First-principles data

crystal; space group; system; method; result
Ba3Mg2Cu2As4; P-3m1; -; HSE; computed band gap 0.90 eV
AlIn6PSb6; Imm2; on the lattice of Ga6AlPSb6; r²SCAN; "mean NN distance 2.569 Å; average nearest-neighbor distance at the 4-coordinate In site 2.651 Å"